DFT results

A surface O atom (bonded to Ir, and to C of the adsorbate; 0.8 Å above the adsorbate-free surface's top heavy atom) beside reacted EtCOOH (split into C3H5O (on Ir and O) and OH (on Ir)) on Ir(111), with a quarter layer of O in fcc hollows (2×2) (coverage 0.98 per nm²) was studied in r2SCAN+rVV10 (remark: other products may be lower), where its bond length O-Ir equals 2.07 Å and its bond length O-C (to the adsorbate) equals 1.27 Å.